Calculated properties

Ir3S8 [R-3] was studied in r2SCAN, where its computed Eg^dir equals 0.27 eV.
orthorhombic Sb2 Se6 Sn3 [Pnma, orthorhombic] was studied in HSE06, where its computed Eg^dir equals 0.99 eV.
Within HSE06, LaGeSbO6 [P312] is found to have a computed Eg^dir of 5.72 eV.
Within HSE06, Cs2Zn2O3 [C2/m] is found to have a computed Eg^dir of 3.34 eV.